When the titanium carbide TiC (No. 194) is calculated with DFT-r2SCAN, the mass density is 4.81 g cm⁻³, the E_compound − E_competing phases is 151 meV atom⁻¹, the cohesive energy (E_coh) is 6.97 eV/atom and the density of states at the Fermi level is 0.21 per eV per atom. Experiment gives TiC (cubic, Fm-3m) a density of 4.93 g/cm³ (293 K). Experiment gives TiC (rock salt, Fm-3m) a cohesive energy of 7.3 eV per atom. We ran DFT-r2SCAN on a (100)-oriented Sn2NaI4Br surface (No. 63) and found that its surface energy per unit area is 0.07 J/m^2.